Simulation summary

When orthorhombic Ag3F6K in Cmmm, No. 65 is calculated with r2SCAN, the net magnetic moment is 0.0 μB per atom.
We ran r2SCAN on kyawthuite (BiO4Sb) and found that its bulk modulus is 99 GPa.
We ran r2SCAN on tetragonal SiTc2 in I4/mmm, No. 139 and found that its net magnetic moment is 0.0 μB per atom.
When chalcopyrite GeMgP2 is calculated with LDA, the formation energy is -0.3 eV per atom.
We ran PBEsol+DMFT at 600 K with a fixed double counting on ZrMo7 in Im-3m and found that its magnetic ions' share of the states at the poorer edge of the gap by DMFT, taken as 0 if there is no gap or a wide band sets it is 0.00 %.
We ran r2SCAN on wolframite-type O4ScTa and found that its density is 6.89 g/cm³, its energy above competing phases is -71 meV/atom and its cohesive energy is 7.37 eV/atom.
When cubic Be2Ru in Fd-3m, No. 227 is calculated with r2SCAN, the volume is 10 Å³ per atom.
We ran r²SCAN+rVV10 on orthorhombic CaMgSi in Pnma, No. 62 and found that its shear modulus is 45 GPa and its Young's modulus is 106 GPa.
We ran r²SCAN+rVV10 on monoclinic IrNaO8S2 in C2/m, No. 12 and found that its shear modulus is 34 GPa and its Young's modulus is 84 GPa.
When a trigonal Ga2Sc3Zn(01-11) slab in P-3m1, No. 164 is calculated with r2SCAN, the surface energy is 1.5 J/m².
When rhombohedral Mg3O6Ru in R-3, No. 148 is calculated with r2SCAN, the volume is 11 Å³ per atom.
We ran r2SCAN on an orthorhombic InMg2N4Sb(010) slab in Pmn2_1, No. 31 and found that its ionization potential is 5.1 eV.
We ran r2SCAN on tetragonal Mo2O6Sc in P4_2/mnm, No. 136 and found that its formation energy is -2.5 eV per atom.
We ran r2SCAN on beta-H3KSi in Pnma, No. 62 and found that its bulk modulus is 14 GPa.
When the (103) surface of Ca5Ni3 in I4/mcm (no spin) is calculated with r2SCAN, the surface energy is 0.7 J/m².
When CaZn3Pt4O12 in Im-3 is calculated with r2SCAN, the volume is 11 Å³ per atom.
When cubic F6NaScTl2 in Fm-3m, No. 225 is calculated with HSE06, the calculated band gap is 5.7 eV.
When orthorhombic GaNi2Y in Pmma, No. 51 is calculated with r2SCAN, the shear modulus is 52 GPa and the Young's modulus is 134 GPa.
When triclinic CaF8Sb2 in P1, No. 1 is calculated with r²SCAN+rVV10, the net magnetic moment is 0.0 μB per atom.
We ran r²SCAN+U on K2MoF5 in C2/c and found that its calculated band gap is 4.1 eV.
When rhombohedral C2Nb2Zr in R-3m, No. 166 is calculated with PBEsol, the density is 7.47 g/cm³, the energy above competing phases is 20 meV/atom and the states at Fermi level is 0.25 per eV per atom.
When the (110) surface of BaMgCrF7 in P21/c is calculated with r²SCAN+U, the surface energy is 0.6 J/m².
When tetragonal AsOSbSr4 in I4mm, No. 107 is calculated with r²SCAN+rVV10, the formation energy is -1.9 eV per atom.
We ran PBEsol+DMFT at 600 K with a fixed double counting on orthorhombic Co2Sc6Sn in Immm, No. 71 and found that its magnetic ions' share of the states at the poorer edge of the gap by DMFT, taken as 0 if there is no gap or a wide band sets it is 0.00 %.